We ran rev-vdW-DF2 on the band of the Hf-N stretch of N bonded to two C and Hf (mixed with the rock of CH3 bonded to C; the highest in wavenumber of 3 such; one mode per cell) at the reacting site after the step O-H* + Hf(NEtMe)4 → O-Hf(NEtMe)3* + HNEtMe on α-cristobalite SiO2(101) with 4.9 single silanols per nm² (1.6 nm² cell) (remark: such values missed their lab check in r2SCAN+rVV10; the product may have lower forms) and found that its harmonic vibrational wavenumber ν̃ is 562 cm-1.